tsumoite (bismuth monotelluride) by LDA → bulk modulus 44 GPa
betaII-lithium cobalt orthosilicate by r²SCAN+U → bulk modulus 101 GPa